Calculated properties

Ca3DySb3 [Cc] by r²SCAN+rVV10 → mean Bader basin volume (Ca) 15.1 Å³, mean Bader basin volume (Dy) 19.4 Å³, mean Bader basin volume (Sb) 46.8 Å³
SrLa3Au4 [P4/mmm] by r2SCAN → mean Bader basin volume (Sr) 19.0 Å³, mean Bader basin volume (La) 22.8 Å³, mean Bader basin volume (Au) 32.1 Å³